Computed values

Crystal & System & Functional & Mean distance between bonded zirconium and nitrogen atoms [Å] & Shortest intermolecular hydrogen–hydrogen contact distance [Å] & Shortest intermolecular carbon–hydrogen contact distance [Å] & Shortest intermolecular carbon–carbon contact distance [Å] \\
\hline
solid Zr(C12H28N2Si2)2 (C12H28N2Si2 has SMILES C[Si](C)(C)[N-]C1CCCCC1[N-][Si](C)(C)C) & molecular crystal, space group P31, 3 formula units per primitive cell & rev-vdW-DF2 & 2.077 & 2.07 & 2.89 & 3.63 \\